Zn3Be2Se2Te3 (#160)
functional: PET-OMAD-S (machine-learned potential)
energy of formation: -0.47 eV/atom